- tetragonal Au-Ta compound AuTa [No. 123]: PBEsol density 18.53 g/cm³, mean distance to the nearest neighbour 2.867 Å, lattice constant a 2.867 Å, lattice constant c 4.122 Å, mean distance from the Ta site to its 12 nearest neighbours 2.883 Å
- titanium nitride TiN, P = 7.5 GPa: PET-OMAD-S (machine-learned potential) longitudinal speed of sound in a polycrystal 9.554 km/s, transverse speed of sound in a polycrystal 5.464 km/s, elastic Debye temperature 867.5 K [observed: TiN (B1, Fm-3m) at ambient pressure: Debye temperature 636 K (calorimetric, computed per mole of metal atoms only, low-temperature specific heat); TiN (Fm-3m) at ambient pressure: longitudinal speed of sound 9.4 km/s (Brillouin scattering), transverse speed of sound 5.72 km/s (Brillouin scattering)]